Simulation summary

DFT-r2SCAN gives the CoPdZn2 (110) surface [P4/mmm, No. 123] (d_slab = 4.1 Å) a work function φ of 4.41 eV.
DFT-PBEsol predicts that the La2Co2Ge2N (010) surface [C2/m, No. 12] (d_slab = 5.9 Å) has a work function φ of 3.64 eV.